Simulation summary

SiBCNH3Cl5 [P21/m] by r2SCAN+rVV10 -> closest C–H contact distance 1.09 Å, closest B–N contact distance 1.41 Å, closest Si–N contact distance 1.73 Å, closest B–Cl contact distance 1.76 Å, closest Si–Cl contact distance 2.03 Å
NaOsH2Cl8 [C2/m] by r2SCAN+rVV10 -> closest H–Cl contact distance 1.30 Å, closest Os–Cl contact distance 2.30 Å, closest Na–Cl contact distance 2.75 Å
MgPdPt2 [P4/mmm] by r²SCAN -> closest Mg–Pd contact distance 2.77 Å, shortest Pt–Pt bond length 2.77 Å
ZrTaGa [Fmmm] by r²SCAN -> shortest Ga–Ga bond length 2.62 Å, closest Ta–Ga contact distance 2.76 Å, shortest Zr–Zr bond length 2.79 Å
Rb2KUBr8 [P2/m] by r2SCAN+U -> closest U–Br contact distance 2.70 Å, closest K–Br contact distance 3.11 Å, closest Rb–Br contact distance 3.23 Å
nitronium nitrate (N2O5) [P63/mmc] by r2SCAN+rVV10 -> closest N–O contact distance 1.12 Å
BiZnIn2O6 [R3] by r²SCAN -> closest Zn–O contact distance 2.08 Å, closest In–O contact distance 2.13 Å, closest Bi–O contact distance 2.19 Å
BaPt2In5 [Immm] by r²SCAN -> closest Pt–In contact distance 2.62 Å, closest Ba–Pt contact distance 3.65 Å